Computed values

Crystal & Space group & Theory & Volume [Å³ per atom] \\
\hline
Hf₂SiPTe₂ & P4̄m2 & rVV10 & 23.1 \\